| Crystal | Symmetry | Theory | Result |
|---|---|---|---|
| ZrWB2 | Amm2 | r2SCAN | C_abs/V of a small sphere in water (400–700 nm) 14 μm²/μm³; C_abs/V of a small sphere in water (700–1350 nm) 3.6 μm²/μm³ |
| In2CrS4 | Imma | r2SCAN | B/G ratio 3.06; longitudinal sound velocity v_L 4.87 km/s; transverse sound velocity 2.32 km/s; Debye-averaged speed of sound 2.61 km/s; Debye temperature 278 K; minimum phonon thermal conductivity 0.68 W m-1 K-1 |
| KCuUSe3 | Cmcm | r2SCAN+rVV10 | U 5f-band center vs. VBM (occupied states) -0.70 eV; selenium 4p occupation number per atom 4.6; Se 4p-band center vs. VBM (occupied states) -2.90 eV |
| CaLaTi2O6 | Pc | r2SCAN+U | stiffness matrix element C46 -9.1 GPa |
| Pd9InSb2 | P4/mmm | r2SCAN | antimony 5s occupation number per atom 1.6; occupied Sb 5s band center relative to the Fermi level -10.13 eV; antimony 5p occupation number per atom 3.0; occupied Sb 5p band center relative to the Fermi level -5.13 eV |
| ZrPtAl | P-62c | r2SCAN | bare conduction-electron plasma energy E_p 2.05 eV; unscreened plasma energy (minimum over polarisation directions) 1.20 eV; lowest plasmon energy 16.93 eV; solar absorptance at zero transmittance 44 %; visible light transmittance of a 10 nm film 17 %; spectral width of the hyperbolic regime 0.11 eV |
| SrSn2Se4 | Cmcm | r2SCAN+rVV10 | colour parameter L* 64; CIELAB a* 1; color parameter b* -7; C* 7 |
| Sc2MnCo2 | Immm | r2SCAN | net magnetization 0.82 μB per atom |
| LiAu2Br5 | P1 | r2SCAN + spin-orbit coupling | r2SCAN gap with SOC 0.74 eV |
| Y2TiIr2 | C2/c | r2SCAN | colour parameter L* 75; CIELAB a* 2; color parameter b* 0.00; C* 2 |
| La4CSb2 | I4/mmm | r2SCAN+rVV10 | product of resistivity and electron mean free path along the least favourable axis 24.1 ×10⁻¹⁶ Ω m² |
| InGe6Se8 | R-3 | r2SCAN+rVV10 | spectral width of the hyperbolic regime 0.25 eV; interband ε_2 averaged over 800–2500 nm 2.9 |
| Mo2Al | P-3m1 | r2SCAN | nearest-neighbour Mo–Mo distance 2.64 Å; nearest-neighbour Al–Al distance 2.71 Å |
| NiCoGeO4 | P4122 | r2SCAN+U | conduction-band effective mass 0.38 m_e |
| HfNi5P2 | Immm | r2SCAN | calculated band gap including spin-orbit coupling 0.00 eV |
| La3Ni2Pd2Ge4 | Immm | r2SCAN | reflection dip wavelength λ_dip 590 nm; reflectance at the dip 37 % |
| C22H28F2O9 | C2 | r2SCAN+rVV10 | bulk modulus B_0 14 GPa |
| Pd2PtAu8 | C2/m | r2SCAN | stiffness matrix element C46 2.6 GPa |
| Ba2Ti2O5 | P4/mmm | r2SCAN+U | d_NN(Ti–O) 1.97 Å; d_NN(Ba–O) 2.81 Å |
| Ge2WF8 | P-1 | r2SCAN+U+rVV10 | d_NN(Ge–F) 1.87 Å; d_NN(W–F) 1.92 Å |
| HfAl2Ge | I4/mmm | r2SCAN | stiffness matrix element C11 210 GPa; stiffness matrix element C12 115 GPa; stiffness matrix element C13 52.8 GPa; stiffness matrix element C33 209 GPa; stiffness matrix element C44 61.9 GPa; stiffness matrix element C66 128 GPa |
| C6H3KN8O9 | P-1 | r2SCAN+rVV10 | energy offset between the first and second valence bands 0.16 eV |
| Y2MgMnO6 | P21/c | r2SCAN+U | B/G ratio 1.78; longitudinal sound velocity v_L 7.65 km/s; transverse sound velocity 4.33 km/s; Debye-averaged speed of sound 4.82 km/s; Debye temperature 648 K; minimum phonon thermal conductivity 1.8 W m-1 K-1 |
| ScBr2Cl | C2/m | r2SCAN+rVV10 | average volume per atom 29.0 Å³/atom |